Computed values

According to DFT (r2SCAN), Mo3WN2 (Pmm2, No. 25) (remark: without LO-TO splitting) has a highest optical phonon frequency at Γ of 582 cm-1.
According to DFT (PBEsol), CuRh3Al4 (Pmmm, No. 47) has a lowest q = 0 optical phonon frequency ν_opt (minus sign if imaginary) of 62.07 cm-1, a total EPC strength λ of 0.338 and a 300 K electron mean free path of 15.13 nm.
According to DFT (PBEsol), Zn2Cd3HgO6 (P1, No. 1) has a volume of 15 A^3/atom.
According to DFT (LDA), Pd2B (Pnnm, No. 58) has an average DOS within approximately ±0.4 eV of the Fermi level of 0.274 states/eV per atom.